DFT results

Task: estimate the rSCAN result for Sc2O2Te in I4/mmm, no. 139.
Answer: computed band gap 0.32 eV

Q: What does WC give for InGaAl2N4 in P-42m, no. 111?
A: The computed band gap is 1.91 eV.

Task: estimate the r²SCAN0 result for YSc2InN4 in P4/mmm, no. 123.
Answer: computed band gap 2.40 eV

Task: estimate the hybrid DFT (HSE06) result for HfTiO4 in P-4m2, no. 115.
Answer: computed band gap 3.89 eV
When HfTiO4 (orthorhombic, Pbcn) is measured, the optical gap is 3.42 eV (film, annealed, indirect allowed transition, XPS Hf:Ti 0.38:0.62, optical absorption).

Task: estimate the DFT (PBEsol) result for HfGeSi2O8 in I-4m2, no. 119 (at the lattice parameters of HfSnSi2O8).
Answer: computed band gap 1.08 eV

Q: What does DFT (PBE) give for TiNbN2 in Fd-3m, no. 227?
A: The computed band gap is 0.00 eV.

Task: estimate the mBJ result for anatase-type SnO2 in I4_1/amd, no. 141.
Answer: computed band gap 3.19 eV
Experimentally, SnO2 (phase not stated) has a band gap of 3.6 eV (macroscopic bulk).

Task: estimate the DFT (PBEsol) result for Ni3Cu3Al2 in Pmm2, no. 25 (at the lattice parameters of Ni3Cu3Sn2).
Answer: computed band gap 0.00 eV

Q: What does DFT (PBEsol) give for Ti2Ta2Ru5Ni in P4mm (-1.2% uniaxial strain along [100])?
A: The computed band gap is 0.00 eV.

Q: What does PBE+D3(BJ) give for TlGaSeTe in P-6m2, no. 187 (biaxial ε_∥ = -1.5%, (0001) plane)?
A: The computed band gap is 0.00 eV.

Q: What does PBE0@PBE give for Mg3Hf2O7 in Cmc2_1, no. 36?
A: The computed band gap is 6.98 eV.

Q: What does DFT (r2SCAN) give for CsH2PO3Te in Cm?
A: The computed band gap is 3.15 eV.

Task: estimate the DFT (PBE) result for ScIn4AlN6 in Cm, no. 8 (+2% strain applied along the [100] axis).
Answer: computed band gap 0.66 eV

Task: estimate the GW (G0W0 from PBE) result for wurtzite CdS in P6_3mc, no. 186.
Answer: computed band gap 2.02 eV
In experiments on it, the band gap is 2.53 eV (hexagonal).

Q: What does r²SCAN+rVV10 give for TiVC2 in R-3m (on the lattice of TiTaC2)?
A: The computed band gap is 0.00 eV.

Q: What does DFT (PBEsol) give for YNiC2 in Amm2, no. 38 (biaxial ε_∥ = -3%, (001) plane)?
A: The computed band gap is 0.00 eV.